Simulation summary

r2SCAN ΔSCF on r2SCAN+rVV10 geometries gives a C atom (in C3H9NSi; bonded to 3 H and N; one of 2 alike) of the adsorbed product of the step O-SiMe2(NMe2)* + H → O-SiMe(NMe2)* + CH4 (earlier: SiMe2(NMe2)2 binds at O-H and loses NMe2 as HNMe2) on α-cristobalite SiO2(101) with 4.9 single silanols per nm² (coverage 0.61 per nm²) (remark: not checked against measurements; the product may have lower forms) a C 1s binding energy shift relative to C bonded to 3 H and one N in gas-phase SiMe2(NMe2)2 of 0.17 eV.